{"compound": "planar-constrained layered hexagonal phase of Al0.75Sc0.25N with 4.17% of the cations replaced by Ca and 4.17% of the anions by O", "system": "stress-free, one quasi-random Al34Sc12Ca2N46O2 cell", "method": "LDA", "remark": "the same calculation in HSE06 missed its lab check", "calculated Eg (counting any defect levels) [eV]": 1.82}
{"compound": "amorphous In-Zn oxide (In:Zn = 1:2)", "system": "O atom (bonded to 2 In and 2 Zn; 2.87 Å from the defect) at an O vacancy (charge 0; the missing O was bonded to 1 In and 3 Zn; nearest metals Zn at 1.7 Å, In at 2.4 Å, Zn at 2.4 Å, Zn at 2.7 Å and Zn at 3.0 Å)", "method": "r²SCAN", "remark": "not checked against measurements; a learned potential made the glass; with the core hole its sign may differ", "initial-state contribution to the O 1s binding energy shift from the average over O atoms in the defect-free film [eV]": 0.50, "defect-induced initial-state shift in the O 1s binding energy of the same atom [eV]": 0.34}
{"compound": "(-111) facet of monoclinic HfO2 hydroxylated to 2.3 terminal and 2.3 bridging OH sites per nm²", "system": "band of the bend of OH bonded to Hf and Ru (the higher in wavenumber of 2 such; one mode per cell) at the reacting site after the step O-H* + Ru(EtCp)(dmpd) → O-Ru(EtCp)* + Hdmpd (dmpd = 2,4-dimethylpentadienyl), 1.3 nm² cell", "method": "GGA-PBEsol", "remark": "such values missed their lab check in r2SCAN+rVV10; the product may have lower forms", "harmonic normal-mode frequency [cm^-1]": 778}
{"compound": "CoSi2(111) with an Si-Co-Si surface trilayer, originally bare, with an adsorbed N density of 16.4 atoms nm⁻²", "system": "removal of one surface atom as Co(g), 1.10 nm² cell", "method": "rev-vdW-DF2//r²SCAN+rVV10", "remark": "not checked against measurements; a rebuilt layer, which a real surface needn't reach; an upper bound; r2SCAN+rVV10's magnetism here may be an artefact", "E_removal (easiest site found, any ligands from the surface) [eV]": 5.30}
{"compound": "β-Si3N4(10-10), initially bare, with 2 N replaced by 3 O at 3.0 per nm²", "system": "recoil ejection of Si from the surface, kick along the outward normal to the Si atom, which has 1 Si-N and 3 Si-O bonds to the surface and lies 1.04 Å below the highest atom, 1.32 nm² cell at 0 K, one trajectory after a recoil of 22.08 eV", "method": "r²SCAN molecular dynamics", "restoring force on the silicon atom at t = 42.68 fs [eV/Å]": 2.81, "restoring force on the silicon atom at t = 54.22 fs [eV/Å]": 1.72, "restoring force on the silicon atom at t = 67.65 fs [eV/Å]": 0.79, "restoring force on the silicon atom at t = 82.33 fs [eV/Å]": 0.29}
{"compound": "CH3N* → CH3* + N* on Al/Cu-terminated θ-CuAl2(101)", "method": "harmonic transition-state theory on optB88-vdW//rev-vdW-DF2", "remark": "the same calculation in rev-vdW-DF2 missed its lab check on barriers", "log10(kf/s⁻¹) at 200 °C": -5.6, "log10(kf/s⁻¹) at 300 °C": -2.3, "log10(kf/s⁻¹) at 400 °C": 0.1}
{"compound": "gas-phase protolysis MoH2Cp2 + CH3CH2OH → MoH(CH3CH2O)Cp2 + H2", "method": "PW6B95-D3(BJ)//ωB97X-D3(BJ)", "remark": "the same calculation in ωB97M-V missed its lab check on activation energies", "enthalpy barrier at 298 K with respect to the free reactants on the singlet potential energy surface [kJ/mol]": 219.1}
{"compound": "a single S adatom on Rh(110)", "method": "transition-state theory on r²SCAN+rVV10 with PBEsol's prefactor", "remark": "this method missed its lab check on barriers; the slab's magnetism may be an artefact", "jump rate per path along the easiest diffusion direction at 25 °C [s⁻¹]": 160000, "jump rate per path along the easiest diffusion direction at 100 °C [s⁻¹]": 4.1e+06, "jump rate per path along the easiest diffusion direction at 250 °C [s⁻¹]": 1.7e+08, "jump rate per path along the easiest diffusion direction at 400 °C [s⁻¹]": 1.3e+09}
{"compound": "aqueous reaction H2O2 + H4O4Si2 (SMILES O[Si]1(O)O[SiH2]O1) → Si(OH)2(OOH)(OSiH2OH)", "system": "undissociated molecules at 1 mol/L in pure water, no explicit solvent", "method": "ωB97M-V/C-PCM//B3LYP-D4", "remark": "checked against only a few measurements", "Gibbs free energy change for the reaction at 25 °C [kJ/mol]": -60.3}
{"compound": "amorphous phase of In-Ga-Zn-O with 2:1:2 cation stoichiometry", "system": "O atom (bonded to 2 In and 1 Ga; 3.93 Å from the defect) at interstitial H (charge +1; as a hydroxyl; nearest metals In at 2.6 Å, Zn at 2.7 Å, In at 2.7 Å, Ga at 2.7 Å and In at 3.0 Å)", "method": "HSE06 on r²SCAN geometries", "remark": "such values missed their lab check; a learned potential made the glass", "¹⁷O quadrupole coupling C_Q (eQV_zz/h) [MHz]": 5.82}
{"compound": "reaction Ti(CH3)Cl3* + Si* → Ti(CH3)Cl2* + SiCl* on Si/Ti-terminated C54-TiSi2(131) (axes a < b < c)", "method": "rev-vdW-DF2", "remark": "the barrier may be too low, as DFT didn't follow the whole path", "Ti-Cl bond length in the transition state (breaking bond) [Å]": 3.22, "Cl-Si bond length in the transition state (forming bond) [Å]": 2.44, "modulus of the imaginary harmonic frequency of the transition structure on a rigid slab [cm^-1]": 62, "Bader charge on the adsorbate in the transition state (net) [e]": -0.48, "ZPVE correction to the forward barrier height [eV]": -0.03}
{"compound": "a-GaZnO (Ga:Zn = 1:5)", "system": "O atom (bonded to 4 Zn; 3.10 Å from the defect) at an O vacancy holding two H (charge +2; as one H on metal and a hydroxyl; the missing O was bonded to 4 Zn; nearest metals Zn at 1.9 Å, Zn at 1.9 Å, Zn at 2.3 Å, Zn at 2.9 Å and Zn at 3.1 Å)", "method": "r²SCAN", "remark": "not checked against measurements; a learned potential made the glass; without the cell's charged background, about 0.2 eV higher per unit of positive charge; with the core hole its sign may differ", "initial-state contribution to the O 1s binding energy shift from the average over O atoms in the defect-free film [eV]": -0.06, "defect-induced initial-state shift in the O 1s binding energy of the same atom [eV]": 0.04}
{"compound": "SiO2(101) (α-cristobalite, 4.9 single silanols/nm²)", "system": "band of the bend of CH bonded to two C and Hf (the 5th highest in wavenumber of 5 such; 3 modes per cell) at the reacting site after the step O-Hf(C5H5)(NMe2)(OH)* + H2O → O-Hf(C5H5)(OH)2* + HNMe2 (earlier: HfCp(NMe2)3 binds at O-H and loses NMe2 as HNMe2, then H2O replaces the grafted group's NMe2 with OH, releasing HNMe2), 1.6 nm² cell", "method": "GGA-PBEsol", "remark": "not checked against measurements; the product may have lower forms; rough, from few k-points", "IR intensity per cell summed over both in-plane directions [km/mol]": 81}
{"compound": "protonolysis reaction Al(CH3)(OH)Cl(g) + H2O(g) → Al(OH)2Cl(g) + CH4(g)", "method": "ωB97X-D3(BJ)", "first reactant's reacting Al–C bond length [Å]": 1.93, "Mayer bond order (MBO) of the reactive Al–C bond in the first reactant": 1.13, "q(Al) (Hirshfeld, reactant 1) [e]": 0.61, "H–O bond length (reacting bond, second reactant) [Å]": 0.96, "H–O Mayer bond order in the second reactant (reacting bond)": 1.00}
{"compound": "amorphous InGaZnO4 with a surface OH density of 6.9 nm⁻²", "system": "band of the bend of OH bonded to Ga (2 modes per cell) at the reacting site before the step O-H* + O-SiH2(NHtBu)* → (O)2SiH2* + tBuNH2 (earlier: SiH2(NHtBu)2 binds at O-H and loses NHtBu as tBuNH2), 1.2 nm² cell", "method": "r²SCAN+rVV10", "remark": "such values missed their lab check in r2SCAN+rVV10; one small patch, and a learned potential made the glass", "harmonic wavenumber of the lowest mode in the band [cm^-1]": 824, "position of the band's highest-lying mode in the harmonic approximation [cm^-1]": 829}
{"compound": "gas-phase dissociation As(OH)(OiPr)2 → As(OH)(OiPr) + OiPr", "method": "r²SCAN-D4//ωB97X-D3(BJ)", "remark": "not checked against measurements", "BDE at 0 K [eV]": 3.25}